{"formula": "triclinic K4SnAs2F14", "sg": "#2", "xc": "r2SCAN meta-GGA", "electron effective mass at 4° from [10−1] [m₀]": 1.4, "electron effective mass at 12° from [101] [m₀]": 2.0, "effective mass of electrons (6° from the normal to the a–c plane) [m₀]": 19}
{"formula": "monoclinic Ca3SmSb3", "sg": "#9", "xc": "r²SCAN+rVV10", "electron m* (∥ b) [m₀]": 1.2, "effective mass of electrons at an angle of 15° to the normal of the (100) plane [m₀]": 1.2, "effective electron mass at 15° to the c direction [m₀]": 1.9}
{"formula": "monoclinic RbI2Br", "sg": "#8", "xc": "r²SCAN+rVV10", "electron effective mass at 12° from [101] [m₀]": 0.36, "electron m* (∥ b) [m₀]": 2.7, "electron effective mass at 20° from [10−1] [m₀]": 4.9}
{"formula": "monoclinic diyttrium tritelluride", "sg": "#15", "xc": "r²SCAN+rVV10", "electron effective mass at 2° from [101] [m₀]": 0.24, "electron m* (∥ b) [m₀]": 0.26, "m_e* along [10−1] [m₀]": 0.93}
{"formula": "NaBiPo2", "sg": "R-3m", "xc": "r²SCAN+rVV10", "conduction-band effective mass parallel to the ab plane [m₀]": 0.066, "electron m* (∥ c) [m₀]": 0.36}
{"formula": "monoclinic Na5AuO4", "sg": "#12", "xc": "r2SCAN meta-GGA", "electron effective mass at 2° from [101] [m₀]": 0.64, "electron m* (∥ b) [m₀]": 1.3, "electron effective mass at 2° from [10−1] [m₀]": 5.5}
{"formula": "hexagonal barium magnesium orthosilicate", "sg": "#173", "xc": "r2SCAN meta-GGA", "conduction-band effective mass parallel to the ab plane [m₀]": 0.47, "electron m* (∥ c) [m₀]": 0.51}
{"formula": "Tutton salt Tl2Zn(SeO4)2·6H2O", "xc": "r2SCAN meta-GGA", "effective electron mass at 3° to the c direction [m₀]": 0.89, "effective mass of electrons at an angle of 3° to the normal of the (100) plane [m₀]": 0.96, "electron m* (∥ b) [m₀]": 2.4}
{"formula": "NaAgO", "sg": "I4/mmm", "xc": "r2SCAN meta-GGA", "conduction-band effective mass parallel to the ab plane [m₀]": 0.48, "electron m* (∥ c) [m₀]": 1.4}
{"formula": "tetragonal CaAl2Te4", "sg": "#125", "xc": "r²SCAN+rVV10", "conduction-band effective mass parallel to the ab plane [m₀]": 0.33, "electron m* (∥ c) [m₀]": 0.24}
{"formula": "ZrOF2", "sg": "Pnna", "xc": "r2SCAN meta-GGA", "electron m* (∥ b) [m₀]": 0.84, "electron m* (∥ c) [m₀]": 5.8, "electron effective mass along the a axis [m₀]": 5.9}
{"formula": "monoclinic CsLaTiS4", "sg": "#11", "xc": "r²SCAN+rVV10", "electron m* (∥ b) [m₀]": 1.3, "effective electron mass at 12° to the c direction [m₀]": 5.7, "effective mass of electrons at an angle of 12° to the normal of the (100) plane [m₀]": 9.6}
{"formula": "C11H12N4", "sg": "C2/c", "xc": "r²SCAN+rVV10", "effective mass of electrons at an angle of 2° to the normal of the ab plane [m₀]": 4.4, "electron m* (∥ b) [m₀]": 5.2, "electron effective mass in a direction tilted 2 degrees from the a axis [m₀]": 37}
{"formula": "rhombohedral K3La3USe8", "sg": "#166", "xc": "r²SCAN+rVV10", "conduction-band effective mass parallel to the ab plane [m₀]": 14}
{"formula": "trigonal CsCaPmBr6", "sg": "#163", "xc": "r²SCAN+rVV10", "conduction-band effective mass parallel to the ab plane [m₀]": 7.7, "electron m* (∥ c) [m₀]": 9.7}
{"formula": "monoclinic K3La2YSe6", "sg": "#12", "xc": "r²SCAN+rVV10", "electron m* (∥ b) [m₀]": 0.59, "electron effective mass in a direction tilted 5 degrees from the a axis [m₀]": 0.60, "effective mass of electrons at an angle of 5° to the normal of the ab plane [m₀]": 0.71}
{"formula": "triclinic RbTiSe3", "sg": "#2", "xc": "r²SCAN+rVV10", "electron effective mass in a direction tilted 8 degrees from the a axis [m₀]": 0.78, "effective mass of electrons at an angle of 10° to the normal of the ab plane [m₀]": 1.8, "effective mass of electrons (8° from the normal to the a–c plane) [m₀]": 20}
{"formula": "monoclinic Pb3Po2I2", "sg": "#12", "xc": "r²SCAN+rVV10", "electron m* (∥ b) [m₀]": 0.13, "electron effective mass in a direction tilted 6 degrees from the a axis [m₀]": 0.28, "effective mass of electrons at an angle of 6° to the normal of the ab plane [m₀]": 0.73}
{"formula": "triclinic V3OF11", "sg": "#1", "xc": "r²SCAN+U+rVV10", "electron effective mass at 3° from [110] [m₀]": 9.2, "electron effective mass at 7° from [1−10] [m₀]": 45}
{"formula": "triclinic CrSn2F6", "sg": "#2", "xc": "r²SCAN+U+rVV10", "effective electron mass at 18° to the c direction [m₀]": 0.48, "effective mass of electrons (19° from the normal to the a–c plane) [m₀]": 0.75, "effective mass of electrons at an angle of 2° to the normal of the (100) plane [m₀]": 1.2}
{"formula": "rhombohedral K4Ce3PmS8", "sg": "#166", "xc": "r²SCAN+rVV10", "conduction-band effective mass parallel to the ab plane [m₀]": 1.4, "electron m* (∥ c) [m₀]": 1.1}
{"formula": "triclinic C11H9BrCl2O2", "sg": "#2", "xc": "r²SCAN+rVV10", "electron effective mass at 11° from [1−10] [m₀]": 3.8, "electron effective mass at 11° from [11−1] [m₀]": 7.7, "electron effective mass at 8° from [101] [m₀]": 18}
{"formula": "triclinic iodine trioxide", "sg": "#2", "xc": "r²SCAN+rVV10", "electron effective mass at 3° from [011] [m₀]": 0.41, "electron effective mass at 4° from [01−1] [m₀]": 0.64, "effective mass of electrons at an angle of 4° to the normal of the (100) plane [m₀]": 4.6}
{"formula": "trigonal LaY(PO4)2", "sg": "#164", "xc": "r2SCAN meta-GGA", "conduction-band effective mass parallel to the ab plane [m₀]": 7.3, "electron m* (∥ c) [m₀]": 4.2}
{"formula": "triclinic LuPSe4", "sg": "#2", "xc": "r²SCAN+rVV10", "electron effective mass at 13° from [110] [m₀]": 0.48, "electron effective mass at 20° from [1−10] [m₀]": 0.57, "effective mass of electrons at an angle of 16° to the normal of the ab plane [m₀]": 2.2}
{"formula": "monoclinic LiTl2PaSe4", "sg": "#10", "xc": "r²SCAN+rVV10", "electron effective mass at 5° from [101] [m₀]": 2.1, "electron m* (∥ b) [m₀]": 4.4, "electron effective mass at 15° from [10−1] [m₀]": 10}
{"formula": "orthorhombic KMoO2(AsO4)", "sg": "#62", "xc": "r2SCAN meta-GGA", "electron m* (∥ b) [m₀]": 1.4, "electron effective mass along the a axis [m₀]": 6.2, "electron m* (∥ c) [m₀]": 7.2}
{"formula": "monoclinic ZnSnP4O12", "sg": "#15", "xc": "r2SCAN meta-GGA", "effective mass of electrons at an angle of 2° to the normal of the (100) plane [m₀]": 1.2, "effective electron mass at 2° to the c direction [m₀]": 2.3, "electron m* (∥ b) [m₀]": 2.6}
{"formula": "BaPrAlSe4", "sg": "P21/m", "xc": "r²SCAN+rVV10", "m_e* along [10−1] [m₀]": 0.48, "electron m* (∥ b) [m₀]": 0.55, "electron effective mass at 15° from [101] [m₀]": 0.79}
{"formula": "monoclinic Ca3In2As4", "sg": "#15", "xc": "r²SCAN+rVV10", "electron m* (∥ c) [m₀]": 0.38, "electron m* (∥ b) [m₀]": 0.46, "electron effective mass along the a axis [m₀]": 1.1}
{"formula": "AgCrP2O7", "sg": "P21/c", "xc": "r²SCAN+U", "electron effective mass in a direction tilted 6 degrees from the a axis [m₀]": 2.3, "effective mass of electrons at an angle of 6° to the normal of the ab plane [m₀]": 7.7, "electron m* (∥ b) [m₀]": 9.4}
{"formula": "orthorhombic CuInZrS3", "sg": "#63", "xc": "r2SCAN meta-GGA", "electron effective mass along the a axis [m₀]": 0.33, "electron m* (∥ c) [m₀]": 1.6, "electron m* (∥ b) [m₀]": 4.7}